Within r²SCAN, the (001) surface of BaSiS3 (Pnma) is found to have a surface energy of 0.32 J m-2.